Calculated properties

| Crystal | Symmetry | Theory | Result |
|---|---|---|---|
| AgZn₅Al₆ | Cmmm | r²SCAN | resistivity times mean free path along worst axis 8.00 ×10⁻¹⁶ Ω m² |
| ordered Ba₀.₅Sr₀.₅Rh₂Sn | P-6m2 | r²SCAN | resistivity times mean free path along worst axis 65.8 ×10⁻¹⁶ Ω m² |
| K₄P₃ | Cmcm | r2SCAN+rVV10 | resistivity times mean free path along worst axis 849 ×10⁻¹⁶ Ω m² |
| Sr₂IrInC | P4/mmm | r²SCAN | resistivity times mean free path along worst axis 19.5 ×10⁻¹⁶ Ω m² |
| BaAu₂InGe | P4/nmm | r²SCAN | resistivity times mean free path along worst axis 23.0 ×10⁻¹⁶ Ω m² |
| Au₈In₂Sb | C2/m | r²SCAN | resistivity times mean free path along worst axis 18.6 ×10⁻¹⁶ Ω m² |
| La₂Y₆Sc | P-6m2 | r²SCAN | resistivity times mean free path along worst axis 173 ×10⁻¹⁶ Ω m²; spin polarisation of current 1 % |
| Ca₂ScNi₃As₄ | P-4m2 | r²SCAN | resistivity times mean free path along worst axis 95.8 ×10⁻¹⁶ Ω m² |